First-principles data

We ran HSE06 ΔSCF on r2SCAN+rVV10 geometries on a surface O atom (bonded to 2 H and Hf; donating an H bond to O; 0.1 Å above the adsorbate-free surface's top heavy atom) beside reacted MeSO3H (split into CH3O3S (on Hf) and H (on O)) on hydroxylated monoclinic HfO2(-111), with 2.3 terminal OH and 2.3 bridging OH per nm² (coverage 0.76 per nm²) (remark: its lab check passed, but had no case like this; other products may be lower) and found that its core-level O 1s binding energy (from the vacuum level of the adsorbate-free surface, calibrated to one measured line) is 538.66 eV and its core-level O 1s binding-energy shift (relative to the substrate's own line) is 3.47 eV. When a surface O atom (bonded to Si, and to W of the adsorbate; 0.4 Å below the adsorbate-free surface's top heavy atom) beside the adsorbed product of the step O-H* + WCl5 → O-WCl4* + HCl on OH-terminated α-cristobalite SiO$_{2}$(101) bearing 4.9 single Si–OH groups per square nanometer (adsorbed at an areal density of 0.61/nm²) is calculated with PBEsol ΔSCF on r2SCAN+rVV10 geometries (remark: its lab check passed, but had no case like this; the product may have lower forms), the core-level O 1s binding energy (from the vacuum level of the adsorbate-free surface, calibrated to one measured line) is 538.69 eV and the core-level O 1s binding-energy shift (relative to the substrate's own line) is 0.75 eV. When an O atom (bonded to C, and to Al of the surface) of intact adsorbed acetone on bare α-Al$_{2}$O$_{3}$ (0001) substrate (adsorbed at an areal density of 0.73/nm²) is calculated with r2SCAN ΔSCF on r2SCAN+rVV10 geometries (remark: less sure, as electrons probably drifted into a level that the hole pulls down), the core-level O 1s binding energy (from the vacuum level of the adsorbate-free surface, calibrated to one measured line) is 538.97 eV, the core-level O 1s binding-energy shift (relative to the substrate's own line) is 3.64 eV and the final-state (screening) part of the O 1s shift (relative to the substrate's own line) is 0.46 eV.